Simulation summary

CrMoN4W2 (P-6m2)
functional: r2SCAN+SOC
DOS within ~0.4 eV of EF: 0.533 states/eV per atom

MgSbZr(001) surface (P4/nmm), 14.7 Å thick
functional: HSE06
DOS within ~0.2 eV of EF: 0.262 states/eV per atom

BaCaCuAl (R3m)
functional: PBEsol
DOS within ~0.4 eV of EF: 0.911 states/eV per atom

N4Ti4V(001) surface (I4/m), 8.4 Å thick
functional: r2SCAN
calculated bandgap: 0.00 eV

CN2O2Y2 (P63/mmc), Al_C, 1/6 substitution
functional: r2SCAN
a-axis lattice constant: 3.709 Å
cell parameter along the c axis: 16.78 Å
mean dopant–neighbour distance over the 2 closest atoms: 1.695 Å
change in cell volume per atom: 2.617 %

AgSr4 (Fdd2)
functional: r2SCAN
V/N: 49.6 A^3/atom

CuSb5Ti10 (C2), V_Ti^× (15-fold site), 32-atom cell, μi = μi(pure element)
functional: r2SCAN+SOC
remark: doubtful: it includes the strain energy of another functional's geometry
E_f: 1.81 eV

BrF2K3(100) surface (Immm), 6.4 Å thick
functional: PBEsol
ionization energy: 4.66 eV

O3RhSm(001) surface (Pnma), 5.3 Å thick
functional: PBEsol
magnetization M: 1.00 μB per atom

AsNpS(100) surface (P4/nmm), 5.7 Å thick
functional: PBEsol+D3(BJ)
DOS within ~0.2 eV of EF: 2.135 states/eV per atom
spin polarization near the Fermi level: 95.66 %
max. atomic spin moment ms: 3.213 Bohr magnetons

Ca3Mg4 (P63/m), (0001) surface, 10.9 Å film
functional: r2SCAN
⟨dNN⟩: 3.335 Å
height difference between the highest and lowest nuclei in the film: 8.430 Å
minimum nearest-neighbour distance: 3.209 Å

InLa3O (R-3m), Si_In, 1/7 substitution
functional: r2SCAN
DOS within ~0.4 eV of EF: 0.711 states/eV per atom

AlCCo2Fe (P2/m)
functional: LDA
DOS within ~0.4 eV of EF: 1.007 states/eV per atom
spin polarization near the Fermi level: -13.08 %
max. atomic spin moment ms: 0.268 Bohr magnetons

Ga2AlB2P5 (Cm)
functional: r2SCAN+D4
calculated bandgap: 0.97 eV

L12 AgCu3(111) surface, 4.3 Å thick
functional: rev-vdW-DF2
remark: doubtful: it includes the strain energy of another functional's geometry
surface formation energy: 1.31 J m-2

CdCs2F6Ni (Fm-3m), Ga_Cd, 1/4 substitution
functional: AM05+U
remark: not the ground state
net magnetic moment of the simulation cell (spin only): 7 Bohr magnetons
max. atomic spin moment ms: 1.846 Bohr magnetons

CoPt2Al (P4/mmm), Pb substituting for Al, 1 in 8
functional: r2SCAN
remark: doubtful
DOS within ~0.4 eV of EF: 0.414 states/eV per atom
net magnetic moment of the simulation cell (spin only): 15.8 Bohr magnetons

As2Ga3InP2 (P-4m2), Ge_P, 1/8 substitution
functional: PET-MAD-S 1.6 (machine-learned potential)
energy of substitution: 1.42 eV

Ag2Cu3In (P3m1), V_Cu^× (site 1 of 6), 48-atom cell, μi = μi(pure element)
functional: r2SCAN
remark: doubtful
E_f: 0.36 eV

CuO4Sn3 (Amm2), 2D slab, 2-layer slab
functional: MS-PBEl
remark: doubtful
electron work function: 4.50 eV

FeO4S(100) surface (Pmn21), 11.9 Å thick
functional: GAM
remark: not the ground state
EA: 4.88 eV

ilmenite-type O3SiZn, As_Si, 1/8 substitution
functional: PBEsol+D3
remark: doubtful: it includes the strain energy of another functional's geometry
energy of substitution: 6.10 eV

C4MoTi2Zr (R3m)
functional: PET-OMAD-S (machine-learned potential)
GH: 164.6 GPa
VRH-averaged elastic modulus E: 406.2 GPa
elastic modulus C11: 465.0 GPa
elastic modulus C12: 132.0 GPa
elastic modulus C13: 164.4 GPa
elastic modulus C33: 438.4 GPa

MoPtSe6V (Cm), 2D slab, 1-layer slab
functional: rVV10
electron work function: 5.53 eV

HfS4Sn (C2/m), Bi_Sn, 1/6 substitution
functional: PET-OMat-S+D3(BJ) (machine-learned potential)
energy of substitution: 0.96 eV

CaGa2Pt(010) surface (Cmcm), 5.0 Å thick
functional: WC
remark: doubtful
DOS within ~0.2 eV of EF: 0.769 states/eV per atom

Y2Sc3 (I4/mmm)
functional: HSE06
remark: doubtful: it includes the strain energy of another functional's geometry
enthalpy of formation: 0.12 eV/atom

MgRuRhSi (F-43m)
functional: LDA
DOS within ~0.2 eV of EF: 0.310 states/eV per atom
average band velocity magnitude at EF: 7.403 10⁵ m/s

ScZr4In5 (P4/mmm)
functional: HSE06
calculated bandgap: 0.00 eV

Mo3S2Se6W (Cm)
functional: r2SCAN+D3(BJ)
crystallographic density Dx: 7.036 g/cm³
⟨dNN⟩: 2.464 Å
a-axis lattice constant: 26.40 Å
b: 3.266 Å
cell parameter along the c axis: 5.655 Å
conventional unit cell angle β: 102.2 °

Ba4F10Sn(100) surface (I4/m), 9.6 Å thick
functional: r2SCAN
⟨dNN⟩: 2.411 Å
height difference between the highest and lowest nuclei in the film: 8.557 Å
minimum nearest-neighbour distance: 2.135 Å

Ca5GaGe2 (I4/mcm), Ge_Ga^×, 32-atom supercell
functional: PBEsol
remark: doubtful: the average over energy may be far from the value at the Fermi level itself, and can even change the other way
DOS within ~0.4 eV of EF: 0.602 states/eV per atom